{"formula": "Si DB (back-bond neighbors: 1 Ge, 1 O, 1 Si) near the SiO₂/strained Si₀.₅Ge₀.₅(001) interface (in-plane lattice constant of Si)", "case": "0.7 Å into the Si0.5Ge0.5 from interface 2, total charge 0, reaction: Si• + H2 → Si-H + H", "xc": "RPBE", "remark": "one path at one site in one model; the same calculation in HSE06 missed its lab check", "reaction energy for infinitely separated reactants and products [eV]": 1.46}
{"formula": "silicon dangling bond back-bonded to three nitrogen atoms near the interface of Si₃N₄ on polar Al₀.₂₅Ga₀.₇₅N faces", "case": "1.0 Å into the amorphous Si3N4 from interface 2, the N face, (000-1), of Al0.25Ga0.75N against Si3N4, total charge 0, reaction: Si• + HCl → Si-Cl + H", "xc": "r2SCAN+rVV10", "remark": "one path at one site in one model; not checked against measurements", "reaction energy for infinitely separated reactants and products [eV]": 0.49}
{"formula": "silicon dangling bond with two N neighbors and one O neighbor, near the interface between Si(001) and Si₄O₅N₂", "case": "1.9 Å into the amorphous Si4O5N2 from interface 1, total charge 0, reaction: Si• + HF → Si-F + H", "xc": "hybrid DFT (HSE06)", "remark": "one path at one site in one model; the bonds that change differ from those named; may include a change elsewhere in the stack; not checked against measurements", "reaction energy for infinitely separated reactants and products [eV]": -0.73}
{"formula": "a Ge dangling bond (backed by three Si) near the interface of SiO2 on relaxed Si0.75Ge0.25(001)", "case": "0.5 Å into the Si0.75Ge0.25 from interface 2, total charge 0, reaction: Ge• + HCl → Ge-Cl + H", "xc": "r2SCAN+rVV10", "remark": "one path at one site in one model; not checked against measurements", "reaction energy for infinitely separated reactants and products [eV]": 1.09}
{"formula": "threefold-coordinated Ga with a dangling bond, bonded to two As and one O, near the interface of Al₂O₃ on the Ga-terminated GaAs(001) surface", "case": "0.5 Å into the GaAs from interface 2, the lower cation-terminated (001) face of GaAs against Al2O3, total charge 0, reaction: Ga• + HF → Ga-F + H", "xc": "hybrid DFT (HSE06)", "remark": "one path at one site in one model; not checked against measurements", "reaction energy for infinitely separated reactants and products [eV]": 0.51}
{"formula": "unsaturated bond on a Si atom bonded to three other Si atoms, close to the interface of HfSiO₄ on Si(001)", "case": "0.5 Å into the Si from interface 2, the lower (001) face of Si against HfSiO4, total charge 0, reaction: Si• + H2 → Si-H + H", "xc": "hybrid DFT (HSE06)", "remark": "one path at one site in one model; an end point may not be fully relaxed; this method missed its lab check", "reaction energy for infinitely separated reactants and products [eV]": 1.08}
{"formula": "a Si dangling bond (backed by two O and one Ge) near the interface of SiO2 on Ge(001)", "case": "1.1 Å into the amorphous SiO2 from interface 2, total charge 0, reaction: Si• + H2 → Si-H + H", "xc": "RPBE", "remark": "one path at one site in one model; the bonds that change differ from those named; an end point may not be fully relaxed; the same calculation in HSE06 missed its lab check", "reaction energy for infinitely separated reactants and products [eV]": 1.04}
{"formula": "a Si dangling bond (backed by three Si) near the interface of Al2O3 on Si(001)", "case": "0.9 Å into the Si from interface 1, the upper (001) face of Si against Al2O3, total charge 0, reaction: Si• + H2 → Si-H + H", "xc": "r2SCAN+rVV10", "remark": "one path at one site in one model; the bonds that change differ from those named; the same calculation in HSE06 missed its lab check", "reaction energy for infinitely separated reactants and products [eV]": 1.48}
{"formula": "unsaturated bond on a Ge atom bonded to three other Ge atoms, close to the interface of HfO₂ on Ge(001)", "case": "0.7 Å into the Ge from interface 2, the lower (001) face of Ge against HfO2, total charge 0, reaction: Ge• + HF → Ge-F + H", "xc": "r2SCAN+rVV10", "remark": "one path at one site in one model; not checked against measurements", "reaction energy for infinitely separated reactants and products [eV]": 0.88}
{"formula": "N dangling bond (backed by two Si) near the interface of Si₃N₄ on the polar faces of GaN", "case": "1.8 Å into the amorphous Si3N4 from interface 2, the N face, (000-1), of GaN against Si3N4, total charge 0, reaction: N• + H2 → N-H + H", "xc": "DFT (r2SCAN)", "remark": "one path at one site in one model; not checked against measurements", "reaction energy for infinitely separated reactants and products [eV]": 0.01}
{"formula": "O₂Ge≡Ge• centre near the GeO₂/Ge(001) interface, model 2", "case": "1.1 Å into the amorphous GeO2 from interface 1, total charge 0, reaction: Ge• + HCl → Ge-Cl + H", "xc": "LC-ωPBE", "remark": "one path at one site in one model; may include a change elsewhere in the stack; not checked against measurements", "reaction energy for infinitely separated reactants and products [eV]": 1.00}
{"formula": "unsaturated Si bond on an Si atom bonded to one Ge, one O and one Si near the interface of HfO₂/SiO₂ on Si₀.₅Ge₀.₅(001) with the in-plane lattice constant of Si", "case": "0.4 Å into the Si0.5Ge0.5 from interface 4, the lower (001) face of Si0.5Ge0.5 against SiO2, total charge 0, reaction: Si• + HF → Si-F + H", "xc": "r2SCAN+rVV10", "remark": "one path at one site in one model; not checked against measurements", "reaction energy for infinitely separated reactants and products [eV]": -0.41}
{"formula": "unsaturated bond on a Si atom bonded to three other Si atoms, close to the interface of HfO₂ on Si(001)", "case": "0.7 Å into the Si from interface 2, the lower (001) face of Si against HfO2, total charge 0, reaction: Si• + HF → Si-F + H", "xc": "LC-ωPBE", "remark": "one path at one site in one model; not checked against measurements", "reaction energy for infinitely separated reactants and products [eV]": -0.36}
{"formula": "unsaturated Si bond on an Si atom bonded to one Ge, one O and one Si near the interface of HfO₂/SiO₂ on Si₀.₇₅Ge₀.₂₅(001) with the in-plane lattice constant of Si", "case": "0.6 Å into the Si0.75Ge0.25 from interface 1, the upper (001) face of Si0.75Ge0.25 against SiO2, total charge 0, reaction: Si• + H2 → Si-H + H", "xc": "r2SCAN+rVV10", "remark": "one path at one site in one model; the same calculation in HSE06 missed its lab check", "reaction energy for infinitely separated reactants and products [eV]": 1.10}
{"formula": "Ge•(Si₂Ge) dangling bond near the relaxed Si₀.₂₅Ge₀.₇₅(001)/SiO₂ boundary", "case": "1.4 Å into the Si0.25Ge0.75 from interface 1, total charge 0, reaction: Ge• + HF → Ge-F + H", "xc": "DFT (r2SCAN)", "remark": "one path at one site in one model; not checked against measurements", "reaction energy for infinitely separated reactants and products [eV]": 1.25}
{"formula": "OSi2≡Si• centre near the SiO₂ interface on Si(001) (model 3)", "case": "0.7 Å into the Si from interface 2, total charge 0, reaction: Si• + HF → Si-F + H", "xc": "LC-ωPBE", "remark": "one path at one site in one model; not checked against measurements", "reaction energy for infinitely separated reactants and products [eV]": 0.18}